Simulation summary

Task: estimate the DFT-LDA result for Ge2Bi3SbTe8 (space group Pm).
Answer: hole mass (harmonic mean over directions) 0.082 m_e

Task: estimate the r²SCAN result for a (100)-oriented surface of CoNi2Si6 (space group I4/mmm, No. 139) (3.8 Å film).
Answer: work function 4.6 eV

Task: estimate the LDA+U result for a (001)-oriented surface of TiO2 (space group Pnma, No. 62) (9.0 Å film) (remark: doubtful: it includes the strain energy of another functional's geometry).
Answer: surface energy 1.0 J/m2
Measurements on TiO2 (rutile, P42/mnm) find a mean surface energy of 2.2 J/m² (anhydrous surface).

Q: What does GGA-PBE give for the (110) surface of zinc-blende ZnS (space group F-43m) (3.8 Å film)?
A: The mean distance to the nearest neighbour is 2.266 Å, the distance between the film's outermost nuclei is 2.206 Å and the shortest distance between two atoms is 2.266 Å.

Q: What does PET-OMat-S (machine-learned potential) give for a (100)-oriented surface of CoPdNi (space group I4mm, No. 107) (6.6 Å film)?
A: The surface energy is 2.0 J/m2.

Q: What does GGA-PBE give for a Zr_Y center in elpasolite Rb2NaYF6 (1 in 4) (remark: doubtful: the moment doesn't fit the electron count, so bands are partly filled on this k-mesh)?
A: The net spin moment of the cell is 0.750 μB and the largest spin moment on one atom is 0.512 μB.

Task: estimate the PET-OMat-S (machine-learned potential) result for a (11-20)-oriented surface of TaNbN2 (space group P-6m2, No. 187) (6.0 Å film).
Answer: surface energy 2.2 J/m2

Task: estimate the PBE+D3(BJ) result for a freestanding sheet of Sn2S3Se (space group Cm, No. 8) (1 layer) (remark: doubtful).
Answer: electron affinity 5.1 eV

Q: What does MACE-MPA-0+D3(BJ) (machine-learned potential) give for SnSiO4 (space group Pc, No. 7)?
A: The shear modulus (Hill average) is 24.96 GPa, the Young's modulus (Hill average) is 60.92 GPa, the highest zone-centre vibration of the computed cell is 1034 cm⁻¹, the Poisson's ratio (Hill average) is 0.221, the longitudinal speed of sound in a polycrystal is 4.315 km/s and the transverse speed of sound in a polycrystal is 2.583 km/s.

Q: What does GGA-PBE give for a neutral V_Al center (site 3 of 4) in Al4As3Sb (space group R3m, No. 160) (32-atom cell) (remark: doubtful)?
A: The net spin moment of the cell is 0.265 μB and the largest spin moment on one atom is 0.078 μB.

Task: estimate the DFT-LDA result for a freestanding sheet of HfTiSe4 (space group C2/m, No. 12) (1 layer) (remark: doubtful).
Answer: density of states within about 0.2 eV of the Fermi level 0.188 states/eV per atom

Task: estimate the rev-vdW-DF2 result for TaMoSe2Te2 (space group P3m1).
Answer: density of states within about 0.4 eV of the Fermi level 0.448 states/eV per atom

Task: estimate the GGA-PBEsol result for PbSiGe2 (space group I-42d, No. 122) (remark: doubtful: it includes the strain energy of another functional's geometry).
Answer: energy of formation 0.2 eV/atom

Task: estimate the GGA-PBE result for a freestanding sheet of ZrPtS2Te2 (space group Pm, No. 6) (2 layers).
Answer: density of states within about 0.2 eV of the Fermi level 0.262 states/eV per atom

Task: estimate the r²SCAN result for a neutral V_S center in antifluorite Li2S (48-atom cell, S-rich).
Answer: defect formation energy 5.3 eV

Task: estimate the PET-OMat-S+D3(BJ) (machine-learned potential) result for SnSSe (space group Cm, No. 8).
Answer: energy of formation -0.5 eV/atom